{"formula": "In7P2Sb5", "sg": "P1", "case": "Ge_Sb (site 5 of 5), 1 in 10", "xc": "DFT (LDA)", "remark": "doubtful: it includes the strain energy of another functional's geometry", "substitution energy [eV]": 0.67}
{"formula": "La2Ir5B4", "sg": "Fmmm", "case": "Ru_Ir (site 2 of 3), 1 in 15", "xc": "DFT-HSE06", "remark": "doubtful: it includes the strain energy of another functional's geometry", "substitution energy [eV]": -0.09}